DFT results

| Formula | Space group | Case | Theory | Remark | Result |
|---|---|---|---|---|---|
| Al on N's site in a stack of amorphous SiO2 between TiN(001) electrodes with 1.7 more O per nm² | - | 2.0 Å from the electrode's outer plane at interface 1, at a site bonded to 5 Ti, 8.6×10¹³ per cm² | r2SCAN | one site in one model; the defect moves or rebonds away from this site; not checked against measurements | formation energy at the electrode's Fermi level (against fcc Al and N2 molecules) 2.66 eV |
| bare Cu(111) surface | - | Cl atom (in CH3Cl2Si; bonded to Si, and to Cu of the surface) of reacted SiMeCl3 (split into CH3Cl2Si (on Cu) and Cl (on Cu)), coverage 1.14 per nm² | RPBE ΔSCF on r2SCAN+rVV10 geometries | its lab check passed, but had no case like this; other products may be lower | Cl 2p3/2 BE (vs. EF, one-point calibration to experiment) 199.00 eV |
| the gas-phase dissociation SiH3(hfac) → SiH2(hfac) + H | - | hfac: hexafluoroacetylacetonato | r2SCAN-D4//ωB97X-D3(BJ) | not checked against measurements | BDE at 0 K 1.51 eV |
| the gas-phase reaction MoCp2Cl2 → MoCpCl2 + Cp | - | - | ωB97M(2)//PBE0-D3(BJ) | not checked against measurements; far from the other functionals | ΔH_rxn at 298 K 309.2 kJ/mol |
| gas-phase reaction WF5Br → WF5 + Br | - | - | a collision-limit estimate on ωB97M-V//PBE0-D3(BJ) | not checked against measurements | upper-bound log10 k(p→∞) at 200 °C, with k in s⁻¹ -6.8; upper-bound log10 k(p→∞) at 300 °C, with k in s⁻¹ -2.5; upper-bound log10 k(p→∞) at 400 °C, with k in s⁻¹ 0.4 |
| reaction CuCl(PH3)(g) → Cu(PH3)(g) + Cl(g) | - | - | ωB97M-V//ωB97X-D3(BJ) | not checked against measurements | BDE at 0 K 5.01 eV |
| a-Al2O3 (7.2 OH/nm²) | - | reaction O-[C3H9Si]* + MoOF4 → O-MoOF3* + [C3H9Si]F at a full inhibitor layer of (dimethylamino)trimethylsilane (bound by SiMe3(NMe2) + H* → SiC3H9* + C2H7N; 2.7 per nm²), 1.11 nm² cell | HSE06-D3(BJ)//r2SCAN+rVV10 | not checked against measurements; one patch of a glass that a learned potential made; the slab has a lower form | reaction energy to the adsorbed products, relative to the separated reactants -1.40 eV; ΔE, separated reactants → separated products -0.99 eV |
| glassy ZrO2 | - | one Ne atom, at one cell's lowest site, centred 2.18 Å from the nearest atom of the undisturbed glass, closest contact Ne to O 2.39 Å | PBE0-D3(BJ) on r2SCAN+rVV10 geometries | not checked against measurements; a learned potential made the glass | E(host + dissolved gas) − E(host) − E(free gas) 0.80 eV |
| BaPd2As2 | I4/mmm, #139 | r2SCAN structure | r2SCAN + SOC + Boltzmann transport with a constant relaxation time | the same calculation in r2SCAN missed its lab check on Hall coefficients for a constant mean free path; a component's sign depends on the scattering that is assumed; so anisotropic that a polycrystal's value can lie far from the mean | low-field Hall coefficient R0 for H ∥ a at T = 295 K 0.990 ×10⁻¹⁰ m³/C; RH (ordinary, B → 0, B ∥ c, T = 295 K, negative if electron-like) 4.11 ×10⁻¹⁰ m³/C; orientationally averaged weak-field ordinary Hall coefficient at 295 K 2.03 ×10⁻¹⁰ m³/C |
| reduced-density amorphous InGaZnO4 (ρ = 4.75 g cm⁻³) | - | In atom (neighbours O at 2.03, 2.12 and 2.17 Å; H at 1.71 Å; nearest metal Zn at 3.03 Å; 1.71 Å from the defect) at an O vacancy holding two H (charge 0; as two H on metals; the missing O was bonded to 2 In and 1 Zn; nearest metals In at 2.1 Å, In at 2.5 Å, Zn at 2.5 Å, Zn at 2.6 Å and Zn at 3.7 Å) | HSE06 ΔSCF on r2SCAN geometries | not checked against measurements; a learned potential made the glass | In 3d BE shift vs. mean In BE of the defect-free film 0.23 eV |
| wurtzite GaN with La on 8.33% of the cation sites | - | (0001) film at 0% biaxial strain, one quasi-random Ga44La4N48 cell, single domain | r2SCAN+rVV10 | not checked against measurements | e33 0.92 C/m2; e31 -0.48 C/m2; e15 -0.38 C/m2; piezoelectric stress constant e31,f of a clamped thin film -0.77 C/m2 |
| extra O atom at an interstitial site in an m-ZrO2(010) stack between TiN(001) electrodes that already holds 5.5 more O per nm² | - | 4.3 Å from the electrode's outer plane at interface 1, in the monoclinic ZrO2, 9.2×10¹³ per cm² | HSE06 | one site in one model; the defect moves or rebonds away from this site; includes a wider rearrangement of the stack; only its sign was checked against measurements | electron injection barrier shift (positive = EWF increase) 0.11 eV |
| extra La atom in organosilicate glass (SiCOH) with CH2 as a quarter of its bridges | - | charge +1, mean over cells | r2SCAN | the glass is a bond-switching model | Q_Bader(La) at the initial minimum of the migration path 2.10 e; initial-state total magnetic moment for migration 0 μB; nearest-neighbour distance of La in the initial state of migration 2.11 Å; E_strain(IS) of the amorphous host, migration 6.34 eV |
| the hcp Ru(0001) / Y-terminated C15 Al2Y(111) junction | - | listed from the bottom up, matched at 4:1 surface cells, strained by up to 1.3%, close-packed rows parallel | LAK + Landauer transport | the same calculation in r2SCAN missed its lab check on sharp joins of pure metals; an idealized interface | specific resistance 2.65 fΩ m²; average reflection probability R for electrons incident from the lower Ru side 85.7 %; mean reflection probability, electrons incident from upper Al2Y 40.3 %; area-normalised Landauer conductance, G/A 0.2372 ×10¹⁵ S/m² |
| gaseous CoF4 | - | name: cobalt tetrafluoride | binary-encounter-Bethe (BEB) theory on Hartree-Fock orbitals with an ωB97M-V threshold | not checked against measurements; Hartree-Fock's electronic state may differ from DFT's | total ionization cross section at an incident electron energy of 200 eV 5.93 Å²; total ionization cross section at an incident electron energy of 500 eV 4.15 Å²; total ionization cross section at an incident electron energy of 1000 eV 2.72 Å² |
| beta-gallium sesquioxide | - | substitutional In impurity at the Ga site, in its lowest form at each charge | HSE06 | not checked against measurements | minimum principal component of the elastic dipole tensor for q = 0 (positive = expansive) 8.3 eV; median of the three elastic dipole tensor eigenvalues for the defect with charge 0 (positive when the crystal tends to expand) 9.8 eV; largest eigenvalue of the defect force-dipole tensor at charge 0 (positive when the defect expands the lattice) 11.1 eV |
| the gas-phase dissociative ionization e⁻ + SnMe3I → SnMe3⁺ + I + 2 e⁻ | - | - | CCSD(T)//ωB97X-D3(BJ) | not checked against measurements | thermochemical onset at 0 K 9.40 eV |
| amorphous In-Ga-Zn oxide (In:Ga:Zn = 1:3:6) | - | O atom (bonded to 1 Ga and 3 Zn; 1.57 Å from the defect) at an O vacancy (charge +2; the missing O was bonded to 1 Ga and 3 Zn; nearest metals Zn at 2.1 Å, Ga at 2.3 Å, Zn at 2.5 Å, Zn at 2.6 Å and Zn at 3.1 Å) | HSE06 on r2SCAN geometries | such values missed their lab check; a learned potential made the glass; includes a lasting rearrangement of the glass | ¹⁷O NMR quadrupolar coupling parameter C_Q 3.01 MHz |
| regular Zn–O bond near the a-SiO2/a-InGaZnO4 interface (model 2) | - | 0.1 Å into the amorphous SiO2 from interface 1, total charge 0, reaction: Zn-O + H2 → Zn-H + H-O | r2SCAN | one path at one site in one model; may include a change elsewhere in the stack; not checked against measurements | EIS − E(site⁰) − E(H2, gas) 0.15 eV; apparent activation energy relative to the separated neutral site and gas-phase H2 1.61 eV; EFS relative to neutral site + H2(g) 0.32 eV |
| reaction Ru(tmm)(CO)3(g) + 2 N2H4(g) → Ru(s) + 4 HCN(g) + 3 CO(g) + 5 H2(g) | - | tmm: trimethylenemethane | ωB97M-V with measured sublimation enthalpies | this method missed its lab check | enthalpy of reaction at 298 K 4.14 eV |
| zincblende Si0.5Ge0.5 | F-43m, #216 | substitutional Pt impurity at the Si site, an ordered alloy, in its lowest form at each charge | HSE06 | not checked against measurements | trace of the relaxation volume tensor for q = +1, EF at the VBM 1.4 Å3; relaxation volume at charge +1, Fermi level at the bottom of the conduction band -1.4 Å3; lowest (most negative or least positive) strain derivative of the formation energy among defect orientations, (001) biaxial tension, charge state +1, Fermi level at the valence band maximum -50 meV/%; maximum dE_f/dε over defect orientations for biaxial tensile strain in the (001) plane, q = +1, EF at the VBM 10 meV/%; dE_f/dε for uniaxial stress ∥ [110] (ε > 0 in tension, q = +1, EF = E_VBM, min. over orientations) -68 meV/%; max. dE_f/dε over orientations (uniaxial stress ∥ [110], tensile ε > 0, q = +1, EF = E_VBM) 21 meV/% |
| clean Si0.25Ge0.75(001)-2×1 | - | gain peak (mostly the symmetric Si-H stretch of SiH2 bonded to two Si) in the infrared difference spectrum (after less before, reacting groups only, field normal to the surface, 20 cm-1 line width) of the step Si2H6(g) → Si2H5* + H* (at the two atoms of one dimer (bare Si and bare Si)), 2.5 nm² cell | r2SCAN+rVV10 | the product may have lower forms | harmonic normal-mode frequency 2175 cm⁻¹ |
| HfO2 in the antipolar Pbca structure, dual-substituted on the cation sublattice with 6.25% Y and 6.25% Ta | - | stress-free, one quasi-random Hf28Y2Ta2O64 cell | r2SCAN+rVV10 | - | volume per cation site 33.07 Å3 |
| otherwise H-terminated Si(001)-(2×1) | - | reaction Cl* + H* → HCl(g) (recombinative desorption) at the two atoms of one dimer (Si-Cl and Sn-H), 2.36 nm² cell | r2SCAN+rVV10 | - | transition-state interatomic distance of the Cl–H bond made in the reaction 1.39 Å; TS bond length of the Sn–H bond that is cleaved 2.39 Å; TS bond length of the Si–Cl bond that is cleaved 2.49 Å; minimum possible magnitude of the imaginary frequency at the saddle point 97 cm⁻¹ |